First-principles data

At the PBEsol level, the (110) face of InZnHfSc in P4mm, #99 (6.7 Å film) shows a surface energy of 1.4 J/m².

According to PET-OMat-S (machine-learned potential), the (0001) surface of ZrTi6Ge4 in R-3m (14.0 Å film) has a surface energy of 1.7 J/m².

According to rev-vdW-DF2, the (111) face of SnRh₃ in Pm3̄m, #221 (11.3 Å film) (remark: doubtful: it includes the strain energy of another functional's geometry) has a surface energy of 1.6 J/m².

At the r²SCAN level, the (100) face of Zn₂BaSb₂ in P4/nmm, #129 (12.6 Å film) shows a surface energy of 0.4 J/m².

According to r²SCAN, the (101̄0) face of Pb₂K₂Ge₂O₇ in P3̄, #147 (15.0 Å film) has a surface energy of 0.7 J/m².

At the BEEF-vdW level, the (001) face of Mo₂Ge₃ in C2/m, #12 (8.0 Å film) (remark: doubtful: it includes the strain energy of another functional's geometry) shows a surface energy of 1.4 J/m².

According to PBEsol, the (100) face of PtTa₅ in C2/m, #12 (4.8 Å film) has a surface energy of 3.5 J/m².

At the GAM level, the (001) face of SnGaAu₃ in P2₁/m, #11 (8.6 Å film) (remark: doubtful: it includes the strain energy of another functional's geometry) shows a surface energy of 0.4 J/m².

According to PBEsol, the (101̄0) face of InCuSc in P6̄2m, #189 (19.0 Å film) has a surface energy of 1.6 J/m².

At the LDA level, the (101) surface of SrScAs in P4/nmm (11.6 Å film) (remark: doubtful: it includes the strain energy of another functional's geometry) shows a surface energy of 0.8 J/m².

At the r²SCAN level, the (010) face of U₂SbAsSe₂ in P2₁/m, #11 (6.0 Å film) shows a surface energy of 1.0 J/m².

At the rev-vdW-DF2 level, the (110) face of NbTi₂Sb in P4/mmm, #123 (12.2 Å film) (remark: doubtful: it includes the strain energy of another functional's geometry) shows a surface energy of 1.6 J/m².